Compound, Space group, Functional, Maximum phonon frequency ω_max at the Gamma point (no NAC) [1/cm], Frequency of the most intense Raman mode in the 120–400 cm⁻¹ range [1/cm], Scattering efficiency S of the strongest band at Raman shifts from 120 to 400 cm⁻¹ [10⁻⁹ per cm and steradian], Total Raman efficiency S_tot in the 120–400 cm⁻¹ window without LO lines [10⁻⁹ per cm and steradian], Peak area of the strongest Raman mode in the 120–400 cm⁻¹ region normalized to the area of the entire spectrum [%]
KGeClF2, P21/m, r2SCAN+rVV10, 559, 197, 825.7, 1088.0, 32